First-principles data

[N12-SX] Sc2Al3P3S3 (Pmm2): computed bandgap = 2.83 eV
[hybrid DFT (HSE06)] InGa5AsP5 (P3m1): computed bandgap = 1.31 eV
[HSEsol] SrPbMgH6 (P3m1), constrained to the BaSrMgH6 lattice: computed bandgap = 2.31 eV
[DFT (PBEsol)] La2GaAl2Sb (P-6m2): computed bandgap = 0.00 eV
[LDA (VWN)] Zr3InN2 (P63/mmc): computed bandgap = 0.00 eV
[hybrid DFT (HSE06)] double perovskite Ba2LuBiO6: computed bandgap = 3.38 eV
[DFT (r2SCAN)] BaCaSbH (P63mc): computed bandgap = 1.90 eV
[hybrid DFT (HSE06)] LaCoInGaBi (P-1), P-1 order: computed bandgap = 0.00 eV
[hybrid DFT (HSE06)] BaSrFeSbO6 (F-43m): computed bandgap = 2.88 eV
[DFT (LDA)] XeF4 (I4/m), pressure: 2 GPa: computed bandgap = 3.25 eV
[PBEsol+DMFT] Co3Al2 (P4/mmm), +0.5% equibiaxial strain in (001): computed bandgap = 0.00 eV
[OFR2] Pt3CuAl3 (R3m): computed bandgap = 0.00 eV